First-principles data

formula  space group  theory  mh* (harmonic average over directions) [m_e]
Si3Ge2Sn  Imm2  DFT-r2SCAN  0.145